Calculated properties

Calculations on Ge–Si bond oxidation by peracetic acid in water (GeH(GeH$_{3}$)$_{2}$–SiH$_{3}$ cluster model of SiGe) (one-step oxidation, [etchant] = 1 M, 3 extra explicit H2O) with ωB97M-V/SMD//B3LYP-D4 (remark: this method missed its lab check) yield a ΔE$_{elec}$ of the reactant complex vs. separated reactants of -35.5 kJ mol⁻¹, an electronic energy of the transition state relative to the separated reactants (Ge-O forms, Si-O forms, Ge-Si breaks, O-O breaks and 4 H transfers) of 55.6 kJ/mol and an E$_{elec}$(PC) rel. to isolated reactants of -460.2 kJ mol⁻¹.
Calculations on the elementary step MoNF$_{4}$* → MoNF$_{3}$* + F* on β-Mo$_{2}$N(001) (Mo/N termination) with RPBE//rev-vdW-DF2 (remark: this method puts whole depositions too far uphill) yield a reaction energy E$_{rxn}$, non-interacting separate adsorbates of -0.49 eV.
With PBEsol on r2SCAN geometries, we obtain for Ti_Si at the (110) APB in silicon carbide (F$\bar{4}$3m) (after shear displacement parallel to the boundary plane, starting from the ideal structure, defect charge q = 0) (remark: not checked against measurements; the reference site may not be converged) a ΔE$_{seg}$ (site adjacent to the fault plane, nearest position, negative = segregation favored) of 0.332 eV and an E$_{seg}$ at the most stable site near the fault, negative for binding of -0.368 eV.
With r2SCAN+rVV10, we obtain for the removal of one surface atom as ZrF4(g) on restructured fluorinated ($\bar{1}$11)-oriented monoclinic ZrO$_{2}$ surface with F, after exchanging 3.0 × 10¹⁴ O atoms/cm² for 2 F apiece (1.33 nm² supercell) (remark: not checked against measurements; a rebuilt layer, which a real surface needn't reach; an upper bound) an energy of removal at the most favourable site found, using surface ligands where any are needed of 2.61 eV.